Simulation summary

We ran r²SCAN on NbNF (space group I4₁md) and found that its density is 4.78 g/cm³, its energy above competing phases is 406 meV/atom and its cohesive energy is 5.72 eV/atom.

We ran r2SCAN+U, with HSE06's ε∞ on CuTa₂O₆ (space group P2₁/c) and found that its static dielectric constant is 31.2.

When ordered Ga₀.₅Al₀.₅BO₃ (space group P2/c) is calculated with r²SCAN, the volume is 8.2 Å³/atom.

When Cd2ZnGaSi2As5S (space group P1) is calculated with HSEsol, the magnetic moment is 0.00 μB/atom.

When In₅Bi₃ (space group I4/mcm) is calculated with r2SCAN+rVV10, the bulk modulus is 48 GPa.

We ran r²SCAN on ZnSnSb₂ (space group R32) and found that its density is 4.49 g/cm³, its energy above competing phases is 187 meV/atom, its cohesive energy is 2.38 eV/atom and its states at Fermi level is 0.03 per eV per atom. Experiment gives ZnSnSb2 (phase not stated) a density of 5.67 g/cm³ (298 K, X-ray).

When LiRu₂O₄ (space group Fd-3m) is calculated with r²SCAN, the bulk modulus is 136 GPa.

When Ti4NbTe4 (space group I4/m) is calculated with vdW-DF-cx, the density is 6.99 g/cm³, the energy above competing phases is -62 meV/atom and the states at Fermi level is 0.64 per eV per atom.

We ran r2SCAN+rVV10 on Se₁₁S (space group C2) and found that its bulk modulus is 20 GPa.

When the (01-11) surface plane of LaCuZnP₂ (space group P3m1) is calculated with r²SCAN, the surface energy is 0.59 J/m2.

When Bi2PdO4 (space group P4/ncc) is calculated with PBEsol, the bulk modulus is 58 GPa.

When PtGe₂O₆ (space group P4₂/mnm) is calculated with r2SCAN, Reuss's bound at 300 K, the Reuss bulk modulus at 300 K by r2SCAN is 243.3 GPa.

We ran r²SCAN on BeSi₄S₉ (space group P4₂/mnm) and found that its density is 2.12 g/cm³, its energy above competing phases is 26 meV/atom and its cohesive energy is 4.31 eV/atom.

We ran r²SCAN on AgCuSb₂S₄ (space group P2₁/m) and found that its shear modulus is 21 GPa and its Young's modulus is 53 GPa.

When the (110) surface of Ru2NbGe (space group Fm-3m) is calculated with PBEsol, the work function is 4.42 eV.

We ran r2SCAN, from the Fermi surface on HfZr5Ni3 (space group Fmmm) and found that its mean plasma frequency is 2.51 eV.

When ordered SiTe₀.₅S₀.₅ (space group Cc) (temperature: 900, bands: hse06, carriers: holes, doping: 19) is calculated with strained cells' stresses (r2SCAN+rVV10), the longitudinal modulus, as AMSET was given it is 48 GPa.

When ScMgB₄ (space group Pmmm) is calculated with r²SCAN, the volume is 9.8 Å³/atom.

When Y₂GeSe (space group R-3m) is calculated with r²SCAN, the magnetic moment is 0.00 μB/atom.

We ran r²SCAN on La₄Se₄I (space group I4/m) and found that its shear modulus is 25 GPa and its Young's modulus is 64 GPa.

When MgCd₂PI₃ (space group Pm) is calculated with r2SCAN+rVV10, the shear modulus is 9 GPa and the Young's modulus is 23 GPa.

We ran HSE06 on AlSiCN (space group Pmn2₁) and found that its volume is 10.3 Å³/atom.

We ran HSE06 on OF (space group C2/c) and found that its theoretical least direct gap is 4.46 eV.

When Cs₂MgSnCl₆ (space group Fm-3m) (temperature: 600, bands: hse06, carriers: holes, doping: 19) is calculated with phonons at Γ and the response to a field (r2SCAN), the static permittivity, as AMSET was given it is 14.8 and the polar phonon's effective energy is 27 meV.